Calculated properties

According to r²SCAN+rVV10, hexagonal NbW3Se8 (P-6m2) has a density of states within about 0.4 eV of the Fermi level of 0.225 states/eV per atom.